First-principles data

At the PET-OMat-S (machine-learned potential) level, SrRuRhSi$_2$ in I$\bar{4}$m2, tetragonal shows a c$_{44}$ of 66.01 GPa, a VRH Poisson's ratio of 0.187, a longitudinal sound speed in the polycrystalline material of 5.227 km s⁻¹, a transverse sound velocity v$_t$ of the polycrystalline aggregate of 3.243 km s⁻¹ and a Debye temperature from elastic constants of 403.9 K.
According to r2SCAN, KNa$_5$O$_2$S in Cm, monoclinic has an average high-frequency dielectric constant of 3.138 and a long-wavelength index of refraction (isotropic average) of 1.771.
According to LDA, AgInSe in Cmcm, orthorhombic (lattice parameters set to KInSe values) has a N(E) within ~0.2 eV of E$_F$ of 0.184 states/eV per atom.
According to MACE-MPA-0 (machine-learned potential), Y$_4$PbGe$_7$ in Cm, monoclinic has an E$_{form}$ of -0.5 eV per atom.